| Compound | Symmetry | Case | Method | Result | experimental value |
|---|---|---|---|---|---|
| Ba$_{3}$Cr$_{2}$SnO$_{9}$ | P6$_{3}$mc, No. 186 | - | PBE+U | ΔE$_{f}$ -2.55 eV/atom | - |
| NiAs-type chromium monotelluride | P6$_{3}$/mmc, No. 194 | +0.75% shear deformation between [11$\bar{2}$0] and [0001] | DFT (PBEsol) | electronic DOS in a window of about ±0.2 eV centered on the Fermi energy 0.571 states/eV per atom; ⟨v$_{F}$⟩ 3.738 10⁵ m/s; spin polarization P close to the Fermi level 41.07 %; largest local magnetic moment (spin contribution) 3.667 μ_B | unstrained CrTe (NiAs type, P63/mmc): ordered moment = 2.45 μB (for Cr) |
| YSbI$_{6}$ | R3, No. 146 | - | vdW-DF-cx | conduction-band effective mass 2.08 m0 | - |
| B2NP | P-6m2 | - | DFT-LDA | arithmetic mean of the Voigt and Reuss shear moduli 47.82 GPa; E$_{Hill}$ 123.0 GPa; C11 475.0 GPa; C12 243.5 GPa; C13 1.60 GPa; C33 30.51 GPa | - |